Relaxed structures from a DFT study of SiH3CH3 adsorbed on Si-terminated CoSi2(111) precovered with 0.7 iPr-dad per nm²

They can include metastable forms and reference structures, such as a clean host or a free molecule. Learned potentials proposed many of the starting structures, and made any amorphous part.

A slab (C9Co48H22N2Si97), relaxed in rev-vdW-DF2 with the first 72 atoms held:
178
Lattice="13.1029 0 0 -6.5515 11.3475 0 0 0 30" pbc="T T F"
Si 4.368 0 6
Si 10.919 0 6
Si 1.092 1.891 6
Si 7.643 1.891 6
Si -2.184 3.783 6
Si 4.368 3.783 6
Si 1.092 5.674 6
Si 7.643 5.674 6
Si -2.184 7.565 6
Si 4.368 7.565 6
Si -5.46 9.456 6
Si 1.092 9.456 6
Co 2.184 0 6.772
Co 8.735 0 6.772
Co -1.092 1.891 6.772
Co 5.46 1.891 6.772
Co 2.184 3.783 6.772
Co 8.735 3.783 6.772
Co -1.092 5.674 6.772
Co 5.459 5.674 6.772
Co -4.368 7.565 6.772
Co 2.184 7.565 6.772
Co -1.092 9.456 6.772
Co 5.459 9.456 6.772
Si 0 0 7.544
Si 6.551 0 7.544
Si 3.276 1.891 7.544
Si 9.827 1.891 7.544
Si 0 3.783 7.544
Si 6.551 3.783 7.544
Si -3.276 5.674 7.544
Si 3.276 5.674 7.544
Si 0 7.565 7.544
Si 6.551 7.565 7.544
Si -3.276 9.456 7.544
Si 3.276 9.456 7.544
Si 2.184 0 9.088
Si 8.735 0 9.088
Si -1.092 1.891 9.088
Si 5.46 1.891 9.088
Si 2.184 3.783 9.088
Si 8.735 3.783 9.088
Si -1.092 5.674 9.088
Si 5.459 5.674 9.088
Si -4.368 7.565 9.088
Si 2.184 7.565 9.088
Si -1.092 9.456 9.088
Si 5.459 9.456 9.088
Co 0 0 9.861
Co 6.551 0 9.861
Co 3.276 1.891 9.861
Co 9.827 1.891 9.861
Co 0 3.783 9.861
Co 6.551 3.783 9.861
Co -3.276 5.674 9.861
Co 3.276 5.674 9.861
Co 0 7.565 9.861
Co 6.551 7.565 9.861
Co -3.276 9.456 9.861
Co 3.276 9.456 9.861
Si 4.368 0 10.633
Si 10.919 0 10.633
Si 1.092 1.891 10.633
Si 7.643 1.891 10.633
Si -2.184 3.783 10.633
Si 4.368 3.783 10.633
Si 1.092 5.674 10.633
Si 7.643 5.674 10.633
Si -2.184 7.565 10.633
Si 4.368 7.565 10.633
Si -5.46 9.456 10.633
Si 1.092 9.456 10.633
Si 3.276 1.888 12.179
Si 9.837 1.878 12.187
Si 0.013 3.803 12.184
Si 6.553 3.778 12.178
Si 3.282 5.694 12.185
Si 9.827 5.668 12.18
Si -0.001 7.561 12.182
Si 6.529 7.568 12.188
Si 3.276 9.45 12.181
Si -3.299 9.456 12.187
Si 0.009 11.329 12.186
Si 6.545 11.344 12.183
Co 1.09 1.893 12.916
Co 7.644 1.886 12.925
Co -2.175 3.781 12.93
Co 4.367 3.783 12.923
Co 7.641 5.671 12.919
Co -2.191 7.563 12.922
Co -2.181 11.344 12.929
Co 1.107 5.7 12.967
Co 4.356 7.587 13.004
Co 1.101 9.428 12.955
Co 7.612 9.456 12.957
Co 4.376 11.324 12.959
Si 2.179 0 13.703
Si -1.087 1.89 13.705
Si 5.465 1.884 13.706
Si 2.188 3.789 13.691
Si 8.737 3.777 13.702
Si -1.091 5.677 13.71
Si 5.458 5.672 13.69
Si 8.722 7.561 13.697
Si -1.101 9.448 13.699
Si 2.184 11.339 13.699
Si 2.187 7.57 13.822
Si 5.458 9.458 13.813
Si 4.373 0.009 15.239
Si 1.106 1.896 15.217
Si 7.635 1.898 15.235
Si 4.392 3.739 15.219
Si -2.183 3.784 15.238
Si 7.653 5.659 15.224
Si -2.198 7.564 15.224
Si 1.105 5.682 15.281
Si 4.357 7.584 15.317
Si 1.063 9.44 15.261
Si 7.623 9.459 15.273
Si 4.358 11.344 15.268
Co 8.719 0.004 15.989
Co 5.467 1.883 16.02
Co 12.01 1.886 16.003
Co 2.189 3.772 15.984
Co 8.733 3.784 16.009
Co -1.093 5.671 16.01
Co 5.451 5.664 15.971
Co -4.363 7.562 15.995
Co -1.114 9.463 16
Co -4.35 11.344 16.002
Co 2.186 7.591 16.234
Co 5.467 9.477 16.209
Si 0.071 0.071 16.651
Si 3.274 1.892 16.695
Si 9.815 1.905 16.66
Si 0 3.765 16.669
Si 6.551 3.791 16.697
Si 3.308 5.578 16.671
Si 9.823 5.671 16.689
Si 6.601 7.5 16.651
Si -0.086 7.586 16.654
Si -3.279 9.452 16.697
Si 3.18 9.528 16.735
Si -0.001 11.345 16.698
N 2.821 6.649 18.078
N 4.316 9.464 18.14
H 10.905 0.192 18.347
H 0.949 5.767 18.353
C 3.969 7.082 18.816
C 4.589 8.273 18.842
C 1.747 6.143 19.015
C 4.388 10.678 19.034
H -2.45 7.39 19.171
H 0.865 8.127 19.237
H 6.569 10.533 19.224
H 2.702 4.195 19.269
H 2.233 10.725 19.349
H 7.894 5.914 19.4
H 4.425 6.307 19.442
H 5.465 8.333 19.493
C 5.683 10.764 19.837
C 2.219 4.972 19.88
C 1.199 7.284 19.863
H 7.839 8.283 19.914
C 3.161 10.732 19.941
H 12.348 0.446 20.209
C -2.771 7.073 20.175
Si 8.461 6.974 20.288
H 1.341 4.517 20.364
H -2.317 6.092 20.383
H 0.336 6.931 20.446
H 9.73 0.311 20.534
H 1.963 7.655 20.562
H 3.148 9.879 20.637
H 2.908 5.29 20.677
H 5.68 10.093 20.709
H -2.381 7.798 20.905
H 8.046 6.666 21.694

A slab (C9Co48H22N2Si97), relaxed in rev-vdW-DF2 with the first 72 atoms held:
178
Lattice="13.1029 0 0 -6.5515 11.3475 0 0 0 30" pbc="T T F"
Si 4.368 0 6
Si 10.919 0 6
Si 1.092 1.891 6
Si 7.643 1.891 6
Si -2.184 3.783 6
Si 4.368 3.783 6
Si 1.092 5.674 6
Si 7.643 5.674 6
Si -2.184 7.565 6
Si 4.368 7.565 6
Si -5.46 9.456 6
Si 1.092 9.456 6
Co 2.184 0 6.772
Co 8.735 0 6.772
Co -1.092 1.891 6.772
Co 5.46 1.891 6.772
Co 2.184 3.783 6.772
Co 8.735 3.783 6.772
Co -1.092 5.674 6.772
Co 5.459 5.674 6.772
Co -4.368 7.565 6.772
Co 2.184 7.565 6.772
Co -1.092 9.456 6.772
Co 5.459 9.456 6.772
Si 0 0 7.544
Si 6.551 0 7.544
Si 3.276 1.891 7.544
Si 9.827 1.891 7.544
Si 0 3.783 7.544
Si 6.551 3.783 7.544
Si -3.276 5.674 7.544
Si 3.276 5.674 7.544
Si 0 7.565 7.544
Si 6.551 7.565 7.544
Si -3.276 9.456 7.544
Si 3.276 9.456 7.544
Si 2.184 0 9.088
Si 8.735 0 9.088
Si -1.092 1.891 9.088
Si 5.46 1.891 9.088
Si 2.184 3.783 9.088
Si 8.735 3.783 9.088
Si -1.092 5.674 9.088
Si 5.459 5.674 9.088
Si -4.368 7.565 9.088
Si 2.184 7.565 9.088
Si -1.092 9.456 9.088
Si 5.459 9.456 9.088
Co 0 0 9.861
Co 6.551 0 9.861
Co 3.276 1.891 9.861
Co 9.827 1.891 9.861
Co 0 3.783 9.861
Co 6.551 3.783 9.861
Co -3.276 5.674 9.861
Co 3.276 5.674 9.861
Co 0 7.565 9.861
Co 6.551 7.565 9.861
Co -3.276 9.456 9.861
Co 3.276 9.456 9.861
Si 4.368 0 10.633
Si 10.919 0 10.633
Si 1.092 1.891 10.633
Si 7.643 1.891 10.633
Si -2.184 3.783 10.633
Si 4.368 3.783 10.633
Si 1.092 5.674 10.633
Si 7.643 5.674 10.633
Si -2.184 7.565 10.633
Si 4.368 7.565 10.633
Si -5.46 9.456 10.633
Si 1.092 9.456 10.633
Si 3.276 1.887 12.179
Si 9.836 1.878 12.187
Si 0.012 3.803 12.184
Si 6.553 3.777 12.178
Si 3.282 5.693 12.185
Si 9.827 5.668 12.18
Si -0.001 7.56 12.182
Si 6.529 7.568 12.188
Si 3.276 9.449 12.181
Si -3.299 9.456 12.187
Si 0.008 11.328 12.186
Si 6.545 11.344 12.183
Co 1.09 1.892 12.916
Co 7.644 1.886 12.925
Co -2.176 3.78 12.93
Co 4.367 3.783 12.923
Co 7.641 5.671 12.919
Co -2.192 7.562 12.922
Co -2.182 11.344 12.929
Co 1.106 5.7 12.967
Co 4.356 7.587 13.004
Co 1.101 9.427 12.955
Co 7.612 9.456 12.957
Co 4.376 11.324 12.959
Si 2.179 0 13.703
Si -1.087 1.889 13.705
Si 5.464 1.883 13.706
Si 2.187 3.788 13.691
Si 8.737 3.776 13.702
Si -1.092 5.676 13.71
Si 5.457 5.671 13.69
Si 8.722 7.561 13.698
Si -1.101 9.447 13.7
Si 2.184 11.338 13.698
Si 2.186 7.569 13.821
Si 5.457 9.457 13.813
Si 4.372 0.008 15.239
Si 1.105 1.895 15.217
Si 7.635 1.897 15.235
Si 4.391 3.738 15.219
Si -2.184 3.783 15.238
Si 7.653 5.658 15.224
Si -2.199 7.564 15.224
Si 1.104 5.681 15.281
Si 4.356 7.583 15.318
Si 1.062 9.439 15.261
Si 7.622 9.458 15.273
Si 4.357 11.343 15.269
Co 8.718 0.003 15.988
Co 5.467 1.883 16.02
Co 12.009 1.885 16.003
Co 2.189 3.771 15.983
Co 8.733 3.783 16.009
Co -1.094 5.67 16.01
Co 5.45 5.663 15.971
Co -4.364 7.561 15.996
Co -1.115 9.462 16.001
Co -4.351 11.343 16.002
Co 2.185 7.59 16.233
Co 5.466 9.476 16.209
Si 0.07 0.07 16.652
Si 3.273 1.891 16.695
Si 9.814 1.904 16.66
Si 0 3.764 16.668
Si 6.551 3.79 16.697
Si 3.308 5.577 16.67
Si 9.823 5.671 16.689
Si 6.6 7.499 16.651
Si -0.087 7.585 16.655
Si -3.279 9.451 16.698
Si 3.179 9.526 16.734
Si -0.002 11.345 16.698
N 2.82 6.646 18.078
N 4.313 9.462 18.14
H 10.901 0.189 18.349
H 0.95 5.759 18.35
C 3.967 7.079 18.817
C 4.586 8.27 18.843
C 1.746 6.135 19.013
C 4.383 10.675 19.035
H -2.47 7.364 19.193
H 0.861 8.117 19.24
H 6.563 10.531 19.229
H 2.705 4.188 19.262
H 2.227 10.721 19.345
H 7.866 5.894 19.381
H 4.422 6.305 19.443
H 5.462 8.331 19.494
C 5.676 10.761 19.841
C 2.22 4.963 19.875
C 1.195 7.272 19.864
H 7.823 8.252 19.947
C 3.153 10.727 19.939
H 12.339 0.442 20.214
C -2.795 7.023 20.188
Si 8.436 6.931 20.294
H 1.343 4.504 20.357
H -2.346 6.035 20.371
H 0.331 6.916 20.444
H 9.721 0.306 20.533
H 1.957 7.642 20.566
H 3.139 9.873 20.633
H 2.908 5.279 20.673
H 5.671 10.089 20.712
H -2.403 7.727 20.937
H 8.016 6.595 21.691

A slab (C9Co48H22N2Si97), relaxed in rev-vdW-DF2 with the first 72 atoms held:
178
Lattice="13.1029 0 0 -6.5515 11.3475 0 0 0 30" pbc="T T F"
Si 4.368 0 6
Si 10.919 0 6
Si 1.092 1.891 6
Si 7.643 1.891 6
Si -2.184 3.783 6
Si 4.368 3.783 6
Si 1.092 5.674 6
Si 7.643 5.674 6
Si -2.184 7.565 6
Si 4.368 7.565 6
Si -5.46 9.456 6
Si 1.092 9.456 6
Co 2.184 0 6.772
Co 8.735 0 6.772
Co -1.092 1.891 6.772
Co 5.46 1.891 6.772
Co 2.184 3.783 6.772
Co 8.735 3.783 6.772
Co -1.092 5.674 6.772
Co 5.459 5.674 6.772
Co -4.368 7.565 6.772
Co 2.184 7.565 6.772
Co -1.092 9.456 6.772
Co 5.459 9.456 6.772
Si 0 0 7.544
Si 6.551 0 7.544
Si 3.276 1.891 7.544
Si 9.827 1.891 7.544
Si 0 3.783 7.544
Si 6.551 3.783 7.544
Si -3.276 5.674 7.544
Si 3.276 5.674 7.544
Si 0 7.565 7.544
Si 6.551 7.565 7.544
Si -3.276 9.456 7.544
Si 3.276 9.456 7.544
Si 2.184 0 9.088
Si 8.735 0 9.088
Si -1.092 1.891 9.088
Si 5.46 1.891 9.088
Si 2.184 3.783 9.088
Si 8.735 3.783 9.088
Si -1.092 5.674 9.088
Si 5.459 5.674 9.088
Si -4.368 7.565 9.088
Si 2.184 7.565 9.088
Si -1.092 9.456 9.088
Si 5.459 9.456 9.088
Co 0 0 9.861
Co 6.551 0 9.861
Co 3.276 1.891 9.861
Co 9.827 1.891 9.861
Co 0 3.783 9.861
Co 6.551 3.783 9.861
Co -3.276 5.674 9.861
Co 3.276 5.674 9.861
Co 0 7.565 9.861
Co 6.551 7.565 9.861
Co -3.276 9.456 9.861
Co 3.276 9.456 9.861
Si 4.368 0 10.633
Si 10.919 0 10.633
Si 1.092 1.891 10.633
Si 7.643 1.891 10.633
Si -2.184 3.783 10.633
Si 4.368 3.783 10.633
Si 1.092 5.674 10.633
Si 7.643 5.674 10.633
Si -2.184 7.565 10.633
Si 4.368 7.565 10.633
Si -5.46 9.456 10.633
Si 1.092 9.456 10.633
Si 0.004 0.001 12.184
Si 6.529 0.003 12.185
Si 3.279 1.887 12.18
Si 9.803 1.89 12.185
Si 0.006 3.766 12.188
Si 6.554 3.78 12.184
Si -3.272 5.67 12.179
Si 3.285 5.657 12.186
Si 0 7.559 12.177
Si 6.562 7.585 12.185
Si -3.268 9.476 12.188
Si 3.275 9.454 12.18
Co 10.918 0.001 12.916
Co 10.917 3.773 12.93
Co 1.094 5.669 12.926
Co 7.647 5.679 12.922
Co -2.183 7.564 12.92
Co 4.368 7.562 12.928
Co 1.088 9.454 12.921
Co 4.352 0.021 13.005
Co 1.108 1.871 12.959
Co 7.613 1.891 12.966
Co 4.385 3.761 12.955
Co -5.444 9.482 12.96
Si 12.009 1.885 13.704
Si 2.19 3.777 13.7
Si 8.731 3.783 13.708
Si -1.091 5.668 13.705
Si 5.47 5.677 13.7
Si -4.359 7.573 13.7
Si 2.186 7.556 13.705
Si -1.092 9.456 13.693
Si 5.46 9.459 13.703
Si 2.174 11.345 13.688
Si 2.182 0.003 13.816
Si 5.452 1.891 13.819
Si 10.916 3.783 15.239
Si 1.086 5.682 15.236
Si 7.65 5.685 15.225
Si -2.177 7.549 15.222
Si 4.355 7.564 15.236
Si 1.116 9.413 15.217
Si 4.355 11.336 15.218
Si 4.355 0.019 15.317
Si 1.097 1.897 15.268
Si 7.627 1.882 15.281
Si 4.394 3.798 15.262
Si -5.452 9.474 15.274
Co -1.09 1.887 16.003
Co 2.184 3.797 15.99
Co 8.734 3.78 16.007
Co -1.099 5.676 16.014
Co 5.46 5.694 16.001
Co 2.183 7.551 16.018
Co 8.734 7.557 15.998
Co 5.451 9.435 16.002
Co -1.083 9.459 15.974
Co 2.186 11.335 15.98
Co 2.157 0.003 16.214
Co 5.431 1.901 16.23
Si -3.249 9.381 16.649
Si 9.838 1.88 16.665
Si 3.259 2.007 16.736
Si -0.009 3.8 16.66
Si 6.575 3.869 16.655
Si 3.277 5.673 16.7
Si 9.822 5.672 16.698
Si -0.007 7.57 16.696
Si 6.554 7.56 16.697
Si 3.274 9.457 16.692
Si 0.064 11.272 16.672
Si 6.452 11.318 16.65
N 5.93 0.885 18.078
N 2.745 0.983 18.137
H 7.633 2.061 18.345
H 0.928 1.985 18.351
C 4.985 0.105 18.818
C 3.644 0.154 18.84
C 1.658 1.524 19.035
C 6.907 1.566 19.01
H -2.25 7.78 19.1
H 5.625 3.32 19.218
H -5.849 10.905 19.222
H 1.56 11.111 19.278
H 2.69 3.415 19.355
H -1.119 10.673 19.443
H -3.396 10.768 19.488
H 8.293 6.061 19.564
C 0.939 0.44 19.836
C 6.198 2.623 19.849
H 7.947 8.453 19.801
C 7.682 0.577 19.883
C 2.224 2.611 19.945
C -2.531 7.582 20.145
H -0.011 0.851 20.208
Si 8.724 7.281 20.312
H 8.516 1.111 20.363
H 6.94 3.208 20.413
H 1.413 3.054 20.541
H -1.959 6.706 20.487
H 2.973 2.196 20.636
H 5.505 2.156 20.565
H 1.523 0.11 20.709
H 7.061 0.147 20.683
H -2.222 8.445 20.755
H 8.372 7.092 21.754

A slab (C9Co48H22N2Si97), relaxed in rev-vdW-DF2 with the first 72 atoms held:
178
Lattice="13.1029 0 0 -6.5515 11.3475 0 0 0 30" pbc="T T F"
Si 4.368 0 6
Si 10.919 0 6
Si 1.092 1.891 6
Si 7.643 1.891 6
Si -2.184 3.783 6
Si 4.368 3.783 6
Si 1.092 5.674 6
Si 7.643 5.674 6
Si -2.184 7.565 6
Si 4.368 7.565 6
Si -5.46 9.456 6
Si 1.092 9.456 6
Co 2.184 0 6.772
Co 8.735 0 6.772
Co -1.092 1.891 6.772
Co 5.46 1.891 6.772
Co 2.184 3.783 6.772
Co 8.735 3.783 6.772
Co -1.092 5.674 6.772
Co 5.459 5.674 6.772
Co -4.368 7.565 6.772
Co 2.184 7.565 6.772
Co -1.092 9.456 6.772
Co 5.459 9.456 6.772
Si 0 0 7.544
Si 6.551 0 7.544
Si 3.276 1.891 7.544
Si 9.827 1.891 7.544
Si 0 3.783 7.544
Si 6.551 3.783 7.544
Si -3.276 5.674 7.544
Si 3.276 5.674 7.544
Si 0 7.565 7.544
Si 6.551 7.565 7.544
Si -3.276 9.456 7.544
Si 3.276 9.456 7.544
Si 2.184 0 9.088
Si 8.735 0 9.088
Si -1.092 1.891 9.088
Si 5.46 1.891 9.088
Si 2.184 3.783 9.088
Si 8.735 3.783 9.088
Si -1.092 5.674 9.088
Si 5.459 5.674 9.088
Si -4.368 7.565 9.088
Si 2.184 7.565 9.088
Si -1.092 9.456 9.088
Si 5.459 9.456 9.088
Co 0 0 9.861
Co 6.551 0 9.861
Co 3.276 1.891 9.861
Co 9.827 1.891 9.861
Co 0 3.783 9.861
Co 6.551 3.783 9.861
Co -3.276 5.674 9.861
Co 3.276 5.674 9.861
Co 0 7.565 9.861
Co 6.551 7.565 9.861
Co -3.276 9.456 9.861
Co 3.276 9.456 9.861
Si 4.368 0 10.633
Si 10.919 0 10.633
Si 1.092 1.891 10.633
Si 7.643 1.891 10.633
Si -2.184 3.783 10.633
Si 4.368 3.783 10.633
Si 1.092 5.674 10.633
Si 7.643 5.674 10.633
Si -2.184 7.565 10.633
Si 4.368 7.565 10.633
Si -5.46 9.456 10.633
Si 1.092 9.456 10.633
Si 0.008 0.017 12.184
Si 6.546 0.003 12.183
Si 3.277 1.894 12.181
Si 9.803 1.89 12.187
Si -0.001 3.784 12.183
Si 6.529 3.776 12.189
Si -3.274 5.675 12.18
Si 3.283 5.651 12.185
Si 0.013 7.543 12.186
Si 6.556 7.565 12.177
Si -3.265 9.468 12.187
Si 3.277 9.458 12.179
Co 10.922 0.003 12.929
Co 10.912 3.781 12.924
Co 7.643 5.671 12.919
Co -2.174 7.564 12.929
Co 4.371 7.563 12.92
Co -5.459 9.46 12.924
Co 1.091 9.454 12.915
Co 4.376 0.023 12.96
Co 1.103 1.917 12.957
Co 7.612 1.891 12.96
Co 4.356 3.76 13.004
Co 1.107 5.645 12.966
Si 2.185 0.007 13.702
Si 12.003 1.897 13.702
Si 8.723 3.784 13.704
Si -1.09 5.667 13.71
Si 5.459 5.675 13.691
Si -4.365 7.567 13.697
Si 2.19 7.558 13.687
Si -1.087 9.456 13.702
Si 5.466 9.462 13.707
Si 2.18 11.346 13.701
Si 5.457 1.889 13.814
Si 2.188 3.777 13.821
Si 10.905 3.78 15.225
Si 7.654 5.684 15.224
Si -2.182 7.559 15.238
Si 4.392 7.604 15.216
Si 1.107 9.449 15.216
Si 7.637 9.445 15.233
Si 4.373 11.334 15.238
Si 4.358 0.002 15.268
Si 1.062 1.903 15.262
Si 7.622 1.889 15.276
Si 4.356 3.76 15.318
Si 1.105 5.662 15.28
Co 8.753 -0.001 16
Co 11.99 1.877 16.003
Co 8.74 3.78 16.008
Co -1.093 5.672 16.01
Co 5.451 5.677 15.973
Co 2.192 7.57 15.978
Co 8.737 7.556 15.998
Co -1.093 9.457 16
Co 5.469 9.457 16.02
Co -4.386 11.337 15.993
Co 5.464 1.868 16.212
Co 2.185 3.751 16.235
Si 0.069 11.275 16.645
Si 3.179 1.814 16.738
Si 9.827 1.891 16.7
Si -0.088 3.757 16.652
Si 6.602 3.846 16.66
Si 9.825 5.668 16.698
Si 3.308 5.766 16.672
Si 0.004 7.58 16.661
Si 6.555 7.554 16.692
Si -3.29 9.438 16.652
Si 3.275 9.453 16.692
Si 6.549 11.343 16.706
N 4.318 1.882 18.143
N 2.81 4.693 18.078
H 0.941 5.585 18.337
H -2.192 11.154 18.355
C 4.579 3.075 18.847
C 3.953 4.262 18.823
C 4.397 0.669 19.039
C 1.732 5.208 19.006
H -2.124 7.598 19.029
H 6.578 0.835 19.217
H 0.846 3.224 19.228
H 2.695 7.152 19.263
H 2.245 0.604 19.369
H 5.452 3.02 19.504
H 4.4 5.036 19.455
H -4.874 8.838 19.645
H 8.181 6.408 19.672
C 5.699 0.59 19.834
C 1.169 4.072 19.852
C 2.2 6.379 19.872
C 3.176 0.618 19.955
C -2.419 7.582 20.09
H -0.724 10.906 20.195
H 1.319 6.841 20.342
Si -4.289 7.618 20.282
H 0.295 4.43 20.418
H -2.001 6.671 20.544
H 3.158 1.483 20.636
H 1.919 3.707 20.569
H -1.959 8.451 20.584
H -3.345 11.049 20.564
H 5.693 1.251 20.713
H 2.878 6.062 20.678
H 8.462 7.642 21.737
